{"formula": "clean (111) facet of Rh", "case": "reaction MoO2Cl2 → MoO2Cl* + Cl*, 0.99 nm² periodic slab model", "xc": "rev-vdW-DF2//r²SCAN+rVV10", "remark": "not checked against measurements; its electronic state is in doubt; r2SCAN+rVV10's magnetism here may be an artefact", "reaction energy to the adsorbed products relative to the separated reactants (annealed surface) [eV]": -2.60}
{"formula": "amorphous WO3 with 4.1 OH/nm² (model of the native oxide on W)", "case": "reaction [C2H5O]* + MoCl5 → Cl* + [C2H5O]MoCl4 at a full inhibitor layer of ethanol (bound by EtOH + OH* → C2H5O* + H2O; 3.4 per nm²), 1.46 nm² periodic slab model", "xc": "r²SCAN+rVV10", "remark": "not checked against measurements; one patch of a glass that a learned potential made", "E(separated products) − E(separated reactants) [eV]": 0.03}
{"formula": "bare NiSi(010) surface, indexed in Pnma with b as the shortest axis", "case": "reaction Hf(NEtMe)4 → Hf(NEtMe)3* + NEtMe* (with further changes of bonds; Hf(NEtMe)4 = tetrakis(ethylmethylamido)hafnium), 2.26 nm² periodic slab model", "xc": "rev-vdW-DF2//r²SCAN+rVV10", "remark": "not checked against measurements; other bonds change too; the slab has a lower form", "reaction energy to the adsorbed products relative to the separated reactants (annealed surface) [eV]": -1.58}
{"formula": "H-passivated Si(110) with a single H bonded to every outermost Si atom", "case": "reaction MoCl5 → MoCl4* + Cl* (opening one of the surface's Si-Si bonds), 1.25 nm² periodic slab model", "xc": "r²SCAN+rVV10", "remark": "not checked against measurements; other bonds change too", "ΔEr for forming the adsorbed products from the non-interacting reactants [eV]": 0.09}
{"formula": "hydroxylated monoclinic ZrO2(-111), with 4.5 bridging OH per nm², carrying the product of Mo(PhEt)2 → Mo(PhEt)* + PhEt", "case": "reaction Mo(PhEt)* + H2 → Mo(H2)* + PhEt (with the co-reactant's H-H bond parted), 1.33 nm² cell", "xc": "rev-vdW-DF2//r²SCAN+rVV10", "remark": "not checked against measurements; the precursor's own reaction is doubtful", "E(separated products) − E(separated reactants) [eV]": 1.89, "energy of the separated products relative to the separated reactants, with surface annealing [eV]": 1.78}
{"formula": "clean (110) facet of W", "case": "reaction HfCl4 → HfCl3* + Cl* at a full inhibitor layer of pinacolborane (bound by HBpin → BC6H12O2* + ½ H2; 2.7 per nm²), 1.48 nm² periodic slab model", "xc": "r²SCAN+rVV10", "remark": "not checked against measurements; the inhibitors move aside, over an unknown barrier", "ΔEr for forming the adsorbed products from the non-interacting reactants [eV]": -0.58}
{"formula": "amorphous SiO2 with 4.1 OH/nm²", "case": "reaction O-H* + RuCpEt(CO)2 → O-RuEt(CO)2* + CpH (RuCpEt(CO)2 = dicarbonyl(cyclopentadienyl)(ethyl)ruthenium) at a full inhibitor layer of bis(dimethylamino)dimethylsilane (bound by SiMe2(NMe2)2 + H* → SiC4H12N* + C2H7N; 2.1 per nm²), 1.45 nm² periodic slab model", "xc": "ωB97M-V//r²SCAN+rVV10", "remark": "not checked against measurements; one patch of a glass that a learned potential made; the separated products may be too high; the slab has a lower form", "E(separated products) − E(separated reactants) [eV]": 0.78}
{"formula": "clean (0001) facet of Co", "case": "reaction Ru(EtCp)2 → Ru(EtCp)* + EtCp* (Ru(EtCp)2 = bis(ethylcyclopentadienyl)ruthenium) at a full inhibitor layer of trimethoxy(propyl)silane (bound by Si(nPr)(OMe)3 → SiC6H15O3* + ½ H2; 1.4 per nm²), 1.47 nm² periodic slab model", "xc": "rev-vdW-DF2//r²SCAN+rVV10", "remark": "not checked against measurements", "ΔEr for forming the adsorbed products from the non-interacting reactants [eV]": -0.25}
{"formula": "amorphous HfO2 with 6.7 OH per nm²", "case": "reaction [C6H6N]* + Hf(OiPr)4 → OiPr* + [C6H6N]Hf(OiPr)3 (Hf(OiPr)4 = tetraisopropoxohafnium) at a full inhibitor layer of aniline (bound by aniline + OH* → C6H6N* + H2O; 4.2 per nm²), less one molecule per cell,, 1.19 nm² cell", "xc": "r²SCAN+rVV10", "remark": "not checked against measurements; in the adsorbed product the ligand only bridges to the surface; one patch of a glass that a learned potential made", "ΔEr for forming the adsorbed products from the non-interacting reactants [eV]": -0.88}
{"formula": "clean (0001) facet of Ru", "case": "reaction [C2H5S]* + Ru(tmm)(CO)3 → [C2H5S]Ru(tmm)(CO)2* + CO (Ru(tmm)(CO)3 = tricarbonyl(trimethylenemethane)ruthenium) at a full inhibitor layer of diethyl sulfide (bound by Et2S → C2H5S* + C2H5*; 2.5 per nm²), 1.57 nm² periodic slab model", "xc": "optB88-vdW//r²SCAN+rVV10", "remark": "not checked against measurements", "ΔEr for forming the adsorbed products from the non-interacting reactants [eV]": -0.49}
{"formula": "amorphous Al2O3 with 7.2 OH/nm²", "case": "reaction C5H7O2* + H2O → Hacac + OH* at a full inhibitor layer of acetylacetone (enol) (bound by Hacac + OH* → C5H7O2* + H2O; 3.6 per nm²), 1.11 nm² periodic slab model", "xc": "ωB97M-V//r²SCAN+rVV10", "remark": "r2SCAN+rVV10 missed its lab check on layers' densities and losses; one patch of a glass that a learned potential made; the slab has a lower form", "E(separated products) − E(separated reactants) [eV]": 0.52}
{"formula": "clean (100)-oriented TiN surface", "case": "reaction [C3H4F3S]* + MoCl5 → Cl* + [C3H4F3S]MoCl4 at a full inhibitor layer of CF3C2H4SH (bound by CF3C2H4SH → C3H4SF3* + ½ H2; 5.6 per nm²), less one molecule per cell,, 1.78 nm² periodic slab model", "xc": "rev-vdW-DF2//r²SCAN+rVV10", "remark": "not checked against measurements; in the adsorbed product the ligand only bridges to the surface; other bonds change too", "ΔEr for forming the adsorbed products from the non-interacting reactants [eV]": -0.97}
{"formula": "amorphous-like RuO2 layer on Ru(0001) with 3.8 surface OH per nm² (modelling Ru's native oxide)", "case": "reaction Ru(tmm)(CO)3 → Ru(tmm)(CO)2* + CO (Ru(tmm)(CO)3 = tricarbonyl(trimethylenemethane)ruthenium) at a full inhibitor layer of acetylacetone (enol) (bound by Hacac + OH* → C5H7O2* + H2O; 2.5 per nm²), less one molecule per cell,, 1.57 nm² periodic slab model", "xc": "optB88-vdW//r²SCAN+rVV10", "remark": "not checked against measurements; its electronic state is in doubt; one patch of a glass that a learned potential made; other bonds change too", "E(separated products) − E(separated reactants) [eV]": 0.17}
{"formula": "Si0.5Ge0.5(100), with OH on each dimer's Si and H on its Ge, on alternate sides of the row", "case": "reaction MoO2Cl2 → MoO2Cl* + Cl* (opening one of the surface's Si-Ge bonds), 1.22 nm² cell", "xc": "HSE06-D3(BJ)//r²SCAN+rVV10", "remark": "not checked against measurements; a structure isn't fully relaxed; its electronic state is in doubt; one random arrangement of the alloy; other bonds change too", "ΔEr for forming the adsorbed products from the non-interacting reactants [eV]": -1.01}
{"formula": "clean (110)-oriented NiAl surface", "case": "reaction MoO2Cl2 → MoOCl2* + O* at a full inhibitor layer of aniline (bound by aniline → C6H6N* + ½ H2; 4.3 per nm²), 0.92 nm² periodic slab model", "xc": "optB88-vdW//r²SCAN+rVV10", "remark": "not checked against measurements; the inhibitors move aside, over an unknown barrier", "ΔEr for forming the adsorbed products from the non-interacting reactants [eV]": -1.18}
{"formula": "clean (111) facet of Cu", "case": "reaction [C8H20NSi]* + Ru(EtCp)2 → EtCp* + [C8H20NSi]Ru(EtCp)* (Ru(EtCp)2 = bis(ethylcyclopentadienyl)ruthenium) at a full inhibitor layer of butyl(dimethylamino)dimethylsilane (bound by SiMe2(nBu)(NMe2) → SiC8H20N* + ½ H2; 1.3 per nm²), 1.48 nm² periodic slab model", "xc": "optB88-vdW//r²SCAN+rVV10", "remark": "not checked against measurements", "ΔEr for forming the adsorbed products from the non-interacting reactants [eV]": 1.51}
{"formula": "(110)-oriented Mo with a (2×1) superstructure of O in threefold hollows (one O per two surface Mo atoms)", "case": "reaction Ru(tmm)(CO)3 → RuC6H6O2* + CO* (Ru(tmm)(CO)3 = tricarbonyl(trimethylenemethane)ruthenium), 1.12 nm² periodic slab model", "xc": "RPBE//r²SCAN+rVV10", "remark": "not checked against measurements", "ΔEr for forming the adsorbed products from the non-interacting reactants [eV]": 1.41}
{"formula": "a-Si3N4 with an areal density of 4.3 per nm² for NH2 and 4.3 per nm² for NH", "case": "reaction CCTBA → Co2(CO)5(C6H10)* + CO (CCTBA = dicobalt hexacarbonyl tert-butylacetylene), 1.16 nm² periodic slab model", "xc": "rev-vdW-DF2//r²SCAN+rVV10", "remark": "not checked against measurements; its edge-sharing tetrahedra may be unusually reactive; one patch of a glass that a learned potential made; the reference surface relaxed to a lower form; the slab has a lower form", "ΔEr for forming the adsorbed products from the non-interacting reactants [eV]": -0.04, "E(separated products) − E(separated reactants) [eV]": 0.17, "energy cost of desorbing the volatile by-product [eV]": 0.22}
{"formula": "amorphous MoO3 with a surface OH density of 4.1 per nm², a proxy for native molybdenum oxide, with the product of O-H* + MoF6 → O-MoF5* + HF in place", "case": "reaction MoF5* + H2 → MoHF4* + HF, 1.46 nm² periodic slab model", "xc": "ωB97M-V//r²SCAN+rVV10", "remark": "not checked against measurements; one patch of a glass that a learned potential made; the precursor's own reaction is doubtful", "E(separated products) − E(separated reactants) [eV]": 0.88}
{"formula": "bare W-terminated WC(0001)", "case": "reaction [C6H6N]* + Ru(tmm)(CO)3 → [C6H6N]Ru(tmm)(CO)2* + CO (Ru(tmm)(CO)3 = tricarbonyl(trimethylenemethane)ruthenium) at a full inhibitor layer of aniline (bound by aniline → C6H6N* + ½ H2; 3.4 per nm²), less one molecule per cell,, 0.88 nm² periodic slab model", "xc": "rev-vdW-DF2//r²SCAN+rVV10", "remark": "not checked against measurements; the layer has a lower form", "ΔEr for forming the adsorbed products from the non-interacting reactants [eV]": -1.68, "E(separated products) − E(separated reactants) [eV]": 0.74}
{"formula": "4H-SiC(0001), with one H on each top Si atom", "case": "reaction Si-H* + Hf(NEtMe)4 → Si-NEtMe* + HfH(NEtMe)3 (Hf(NEtMe)4 = tetrakis(ethylmethylamido)hafnium), 1.56 nm² cell", "xc": "rev-vdW-DF2//r²SCAN+rVV10", "remark": "not checked against measurements; on the hexagonally stacked one of this polytype's two terraces; the gaseous product is hardly bound there", "ΔEr for forming the adsorbed products from the non-interacting reactants [eV]": 1.86}
{"formula": "clean (111) facet of Pt", "case": "reaction [C4H7O]* + MoCl5 → Cl* + [C4H7O]MoCl4* at a full inhibitor layer of butanal (bound by butanal → C4H7O* + ½ H2; 5.4 per nm²), 1.67 nm² periodic slab model", "xc": "r²SCAN+rVV10", "remark": "not checked against measurements; the reference layer relaxed to a lower form", "ΔEr for forming the adsorbed products from the non-interacting reactants [eV]": 0.23}
{"formula": "hydroxylated wurtzite ZnO(0001), with 5.6 bridging OH per nm²", "case": "reaction O-H* + Hf(NEtMe)4 → O-Hf(NEtMe)3* + HNEtMe (Hf(NEtMe)4 = tetrakis(ethylmethylamido)hafnium), 1.08 nm² cell", "xc": "r²SCAN+rVV10", "remark": "not checked against measurements; other bonds change too; the polar slab has an unscreened field", "ΔEr for forming the adsorbed products from the non-interacting reactants [eV]": -3.44, "E(separated products) − E(separated reactants) [eV]": -2.88, "energy cost of desorbing the volatile by-product [eV]": 0.55}
{"formula": "bare cubic TaN(100), distorted", "case": "reaction MoOF4 → MoF4* + O*, 1.54 nm² periodic slab model", "xc": "r²SCAN+rVV10", "remark": "not checked against measurements; a structure isn't fully relaxed; its electronic state is in doubt; other bonds change too; the ideal slab's distortion is peculiar to this cell", "ΔEr for forming the adsorbed products from the non-interacting reactants [eV]": -7.44}